Simulation summary

Crystal, Symmetry, Method, Remark, Formation energy from the elements [eV/atom], experiment
Na6TiVO7, Pc, PBE+U, -, -2.32, -
cupric selenide, "Cmcm, #63", GGA-PBE, -, -0.13, "formation enthalpy -36.8 kJ/mol (β, 298 K)"
Ir2Mn2TbB4, "P4_2, #77", GGA-PBE, -, -0.54, -
Sn2GeSi, "P-4m2, #115", LAK, -, 0.11, -
HfZr2Ge2O10, R-3m, GGA-PBE, -, -2.40, -
copper(I) gallium oxide, "Cmmm, #65", SevenNet-l3i5 (machine-learned potential), -, -1.13, -
NaSbO3, P4/mbm, MACE-MPA-0 (machine-learned potential), -, -1.69, -
Zn2RbAsSe, "I-4m2, #119", GGA-PBEsol, -, -0.38, -
Zn4CdAu2Co, "R-3m, #166", MACE-MPA-0 (machine-learned potential), -, -0.05, -
WSr2O5, "Pnma, #62", revTPSS, doubtful: it includes the strain energy of another functional's geometry, -2.68, -
Zn3SSeTe, Imm2, PET-OMat-S (machine-learned potential), -, -0.63, -
Mo3CrN4, P-3m1, r²SCAN, -, -0.47, -
SiSb, "P-6m2, #187", r²SCAN, doubtful: it includes the strain energy of another functional's geometry, 0.84, -
NbTaSi2, "R-3m, #166", GGA-PBEsol, -, -0.17, -
AlGa3O6, "R3, #146", MACE-MPA-0 (machine-learned potential), -, -2.28, -
cesium magnesium triiodide, "P6_3/mmc, #194", LDA, doubtful: it includes the strain energy of another functional's geometry, -1.59, -
Al6N2As3Sb, "P3m1, #156", PBEsol+D3, -, -0.39, -
Cu5AuSn2, Amm2, r²SCAN, doubtful: it includes the strain energy of another functional's geometry, 0.02, -
Ge2SbAlTe5, "P3m1, #156", LDA, -, -0.17, -
Y2CaGe2, "P4/mbm, #127", GGA-PBE, -, -0.75, -
Al2SrBaAs2, "Pm, #6", MACE-MPA-0 (machine-learned potential), -, -0.60, -
SnSi3O8, "C2/m, #12", GGA-PBEsol, doubtful: it includes the strain energy of another functional's geometry, -2.39, -
cubic NiNdO3, -, GGA-PBE, -, -2.02, -
CoPt3Ti4Si8, "Pm, #6", PET-OMat-S (machine-learned potential), -, -0.50, -
AlCuPt, "P3m1, #156", r²SCAN, doubtful: it includes the strain energy of another functional's geometry, -0.37, -
NbTaNa2O6, "P4/mmm, #123", r²SCAN, -, -2.76, -
Hf2ZrTiS8, P-42m, SevenNet-l3i5 (machine-learned potential), -, -1.26, -
SnSi3C2Ge2, "Cm, #8", GGA-PBEsol, -, 0.30, -
NiAsSe, "Immm, #71", PET-OMat-S (machine-learned potential), doubtful: it relaxed to a cell whose proportions differ from the given one's by over 8%, -0.05, -
Ga3As2Sb, "P3m1, #156", GGA-PBEsol, -, -0.22, -
TaGaCd2As4, "Pmm2, #25", r²SCAN, -, -0.15, -
PdRuGeSi, "P4mm, #99", MACE-MPA-0 (machine-learned potential), -, -0.36, -